{"compound": "RbFeZrS3", "space_group": "Cmcm", "method": "r2SCAN", "centroid of the occupied S 3p PDOS (EF = 0) [eV]": -4.09}
{"compound": "Sn5Sb4Se", "space_group": "I4/mmm", "method": "r2SCAN+rVV10", "centroid of the occupied Sb 5p PDOS (EF = 0) [eV]": -3.02, "4p-projected electron count per Se site in the occupied bands": 4.5, "centroid of the occupied Se 4p PDOS (EF = 0) [eV]": -3.37}
{"compound": "Y6BiAs3S2", "space_group": "C2/m", "method": "r2SCAN", "centroid of the occupied As 4s PDOS (EF = 0) [eV]": -11.32, "4p-projected electron count per As site in the occupied bands": 4.0, "centroid of the occupied As 4p PDOS (EF = 0) [eV]": -3.25, "3p-projected electron count per S site in the occupied bands": 4.8, "centroid of the occupied S 3p PDOS (EF = 0) [eV]": -5.02}
{"compound": "Yb3SbIBr2", "space_group": "P4/mmm", "method": "r2SCAN+rVV10", "centroid of the occupied Sb 5p PDOS (EF = 0) [eV]": -2.70, "5p-projected electron count per I site in the occupied bands": 5.1, "centroid of the occupied I 5p PDOS (EF = 0) [eV]": -5.17, "4p-projected electron count per Br site in the occupied bands": 5.3, "centroid of the occupied Br 4p PDOS (EF = 0) [eV]": -5.60}